Q: What does r2SCAN give for H-terminated diamond(110) contacted by PdSn3?
A: The interfacial energy is -0.40 J m⁻².

Task: estimate the r2SCAN result for Si(110) contacted by Mo2S3.
Answer: interfacial energy 0.13 J m⁻²

Task: estimate the r2SCAN result for SiGe(110) contacted by MgAg.
Answer: interfacial energy 0.73 J m⁻²

Task: estimate the r2SCAN result for Mo2B on GaN(000-1).
Answer: interfacial energy 2.13 J m⁻²

Q: What does r2SCAN give for GaN(000-1) contacted by YGa6?
A: The interfacial energy is 0.63 J m⁻².

Task: estimate the r2SCAN result for In2AsP(001) contacted by CoSi2.
Answer: interfacial energy 1.57 J m⁻²

Task: estimate the r2SCAN result for 3C-SiC(001) contacted by Ti3Au.
Answer: interfacial energy 1.53 J m⁻²

Task: estimate the r2SCAN result for AlGaSb2(001) contacted by Rh2P.
Answer: interfacial energy 0.62 J m⁻²

Task: estimate the r2SCAN result for O-terminated diamond(110) contacted by Hf3Ge2.
Answer: interfacial energy -4.65 J m⁻²

Task: estimate the r2SCAN result for BeTe(001) contacted by Pd.
Answer: interfacial energy -0.50 J m⁻²

Q: What does r2SCAN give for InGaAs2(110) contacted by Y3Si5?
A: The interfacial energy is -0.05 J m⁻².

Q: What does r2SCAN give for c-BN(001) contacted by Ti2Cu3?
A: The interfacial energy is 2.99 J m⁻².

Task: estimate the r2SCAN result for Si(111) contacted by Nb5Si3, with segregated Sn.
Answer: interfacial energy 1.33 J m⁻²

Task: estimate the r2SCAN result for Si(111) contacted by ZrSi, with segregated Al.
Answer: interfacial energy 0.87 J m⁻²

Q: What does r2SCAN give for CdSe(10-10) contacted by PtSi?
A: The interfacial energy is 0.95 J m⁻².

Task: estimate the r2SCAN result for GaN(000-1) contacted by YB12.
Answer: interfacial energy 1.21 J m⁻²